1. 0.25 ML O(hcp)/Ru(0001)-(2×2), C atom (bonded to 3 H and Si; C-Si 1.90 Å) of intact adsorbed SiMe4, adsorption density 0.99 nm⁻²: RPBE ΔSCF on r²SCAN+rVV10 geometries (remark: not checked against measurements) core-level C 1s binding-energy shift (relative to C bonded to 3 H and Si in gaseous SiMe4, after adding the adsorbate-free surface's work function) -1.18 eV
2. amorphous In-Ga-Zn oxide (In:Ga:Zn = 2:1:2), In atom (bonded to 6 O; 3.50 Å from the defect) at interstitial H (charge -1; as H on metal; nearest metals Zn at 1.6 Å, Ga at 1.8 Å, In at 3.0 Å, Zn at 3.5 Å and In at 3.5 Å): r2SCAN (remark: not checked against measurements; a learned potential made the glass; usually not the lowest form at this charge; includes a lasting rearrangement of the glass; without the cell's charged background, about 0.2 eV higher per unit of positive charge; with the core hole its sign may differ) initial-state ΔBE(In 1s) vs. the In mean in the defect-free film -0.02 eV, initial-state In 1s core-level shift (CLS) from the same atom's binding energy in the pristine structure 0.09 eV
3. orthorhombic LuNiGa (space group Pnma), r²SCAN geometry, b < a < c setting: HSE06 + Boltzmann transport with a constant mean free path (remark: the same calculation in r2SCAN missed its lab check; so anisotropic that a polycrystal's value can lie far from the mean) apparent Hall density at T = 295 K based on the magnitude of the average R_H 2.76 ×10²² cm⁻³, Hall mobility per nm of mean free path at 295 K 1.50 cm2/V·s
4. amorphous Si₂N₂O with surface NH₂ (1.7 nm⁻²), OH (3.4 nm⁻²) and NH (3.4 nm⁻²), band of the bend of NH bonded to two Si (mixed with the antisymmetric Si-N stretch of NH bonded to two Si; 4 modes per cell), 1.2 nm² surface cell: r²SCAN+rVV10 (remark: not checked against measurements; one small patch, and a learned potential made the glass) infrared intensity per cell for polarization perpendicular to the surface 59 km/mol